{"compound": "Y2GeO5", "space_group": "C2/c", "method": "r2SCAN meta-GGA", "κph,a (300 K, r2SCAN BTE) [W/mK]": 3.29, "lattice thermal conductivity along the b axis at 300 K (BTE, r2SCAN) [W/mK]": 3.37, "phonon thermal conductivity along the c axis at 300 K from r2SCAN Boltzmann transport calculations [W/mK]": 3.06, "phonon mean-free-path at a normalised accumulated thermal conductivity of 0.5 at 300 K (Peierls–Boltzmann equation, r²SCAN) [nm]": 21.8, "average LTC at 300 K excluding isotope scattering, from r2SCAN Boltzmann transport calculations [W/mK]": 3.24, "τ_4ph⁻¹/τ_tot⁻¹ for heat-carrying modes (r2SCAN-BTE, T = 300 K) [%]": 7.7}
{"compound": "SrTi₆O₁₃", "space_group": "#2", "method": "r²SCANh", "calculated Eg (direct) [eV]": 4.10, "calculated electronic band gap Eg with SOC included [eV]": 4.09, "ρ [g cm⁻³]": 4.33, "energy above the convex hull of competing phases [meV per atom]": 17}